Computed values

Hf4CdCa3O12 (space group R3); HSE06 hybrid DFT; calculated SOC-corrected band gap: 5.73 eV
In4BiSb3O16 (space group P-1); HSE06 hybrid DFT; calculated SOC-corrected band gap: 2.11 eV